| compound | symmetry | system | theory | remark | result |
|---|---|---|---|---|---|
| NbW₃Se₆Te₂ | Pm, no. 6 | - | MS1 | - | density of states N(E) averaged over approximately EF ± 0.4 eV 0.303 states/eV per atom |
| BaSrAgSb | F4̄3m, no. 216 | point defect Pb_Sb, 1-in-8 replacement | TM | doubtful | substitution energy E_sub 1.07 eV |
| CaNiSi₃ | I4mm, no. 107 | (100) surface, d_slab = 8.1 Å | DFT-PBEsol | - | WF 4.14 eV |
| Ba₃NiRu₂Ir₃Sb₄As₂ | C2, no. 5 | - | PET-OMat-S (machine-learned potential) | - | GH 24.36 GPa; Hill Young's modulus EH 64.70 GPa; ω_max(Γ) of the simulation cell 242.9 1/cm; energy of mixing ΔE_mix (reference states: Ba₃NiRu₂Ir₃As₆ and Ba₃NiRu₂Ir₃Sb₆, both in space group F222) 6.652 meV atom⁻¹; Poisson's ratio from the Hill-averaged bulk and shear moduli 0.328; longitudinal acoustic velocity (polycrystalline average) 3.314 km s⁻¹ |
| Ti2ZnSb3 | P-4m2 | Cd substituting for Zn, 1 in 4 | DFT-r2SCAN | - | lattice constant a 3.858 Å; lattice parameter c 8.277 Å; ⟨dNN⟩ (dopant site, 8-fold coordination) 2.886 Å; change in average atomic volume 1.700 % |
| HgGeSe | Pmn2₁, no. 31 | (100) surface, d_slab = 7.8 Å | PBEsol+D3(BJ) | - | conduction band minimum below the vacuum level 4.22 eV |
| Ba3Ag2Sn2 | C2/m | - | DFT-r2SCAN | - | V/N 35.7 A^3/atom |
| MnRhTe | F-43m | (110) surface, 4.3 Å film | DFT-HSE06 | - | density of states N(E) averaged over approximately EF ± 0.2 eV 0.396 states/eV per atom; spin polarization P close to the Fermi level 75.49 %; largest local magnetic moment (spin contribution) 4.274 μB |
| MnCoSn₄ | I422, no. 97 | (100) surface, d_slab = 12.9 Å | DFT-PBEsol | - | surface formation energy 1.00 J/m2 |
| tolovkite (IrSbS) | P213 | F substituting for S, 1 in 8 | SevenNet-0 (machine-learned potential) | - | substitution energy E_sub -0.33 eV |
| SnTiO3 | P21/m | (010) surface, 7.5 Å film | DFT-PBEsol | - | conduction band minimum below the vacuum level 3.34 eV |
| mullite-type Bi₂Al₄O₉ | - | point defect In_Al (6-fold site), 1-in-8 replacement | evGW@r2SCAN | - | calculated maximum bandgap in the neighbourhood of the Fermi energy 5.122 eV; calculated E_gap (HOMO-LUMO) 5.122 eV |
| Ta₆CrAlC₄ | P6̄m2, no. 187 | point defect Va_Cr×, 48-atom host supercell | DFT-PBEsol | - | density of states N(E) averaged over approximately EF ± 0.4 eV 0.361 states/eV per atom; spin polarization P close to the Fermi level -3.14 %; total magnetic moment per cell 1.608 μB; largest local magnetic moment (spin contribution) 0.593 μB |
| LaLuTa2N4O2 | Fmm2 | - | DFT-PBEsol | - | calculated electronic band gap 0.97 eV |
| BNbO4 | F-43m | (110) surface, 13.4 Å film | vdW-DF2 | - | conduction band minimum below the vacuum level 5.40 eV |
| Ta₄Mo | I4/m, no. 87 | (100) surface, d_slab = 7.3 Å | DFT-HSE06 | - | density of states N(E) averaged over approximately EF ± 0.2 eV 0.710 states/eV per atom |